Ca2Ni12P7 (P-6), sulfur on the phosphorus site (9-fold site), 1/14 substitution by r2SCAN meta-GGA => substitution energy 0.4 eV
In5Ga2P5As2 (Imm2), tellurium on the arsenic site (next to 4 In), 1/4 substitution by r2SCAN meta-GGA => lattice constant a 4.136 Å, lattice constant b 4.161 Å, lattice constant c 41.54 Å, mean distance from the doped site to its 4 nearest neighbours 2.868 Å, change in volume per atom 2.785 %
Nb3Mo3CuAl (R3) by r2SCAN meta-GGA => density of states within about 0.4 eV of the Fermi level 1.036 states/eV per atom
Ruddlesden-Popper SrSm2Al2O7, nitrogen on the oxygen site (site 3 of 3), 14.3% N-doped by DFT (PBEsol) => net spin moment of the cell 9 μB, largest spin moment on one atom 4.890 μB
Cs4MgAs2 (R-3m) by DFT (PBEsol) => elastic constant C44 3.20 GPa, Poisson's ratio (Hill average) 0.315, longitudinal speed of sound in a polycrystal 2.291 km/s, transverse speed of sound in a polycrystal 1.190 km/s, elastic Debye temperature 110.0 K
Cs3KAu4 (Im-3m) by DFT (PBEsol) => bulk modulus 16 GPa
Ca2MnPd9 (P4/mmm), neutral interstitial hydrogen atom, 24 atoms/cell by TM => density of states within about 0.4 eV of the Fermi level 0.740 states/eV per atom, spin polarisation near the Fermi level -4.41 %, net spin moment of the cell 9.267 μB, largest spin moment on one atom 3.931 μB
Li2CaGe (Fm-3m), zinc on the lithium site, 1/32 substitution by r2SCAN meta-GGA => substitution energy 1.0 eV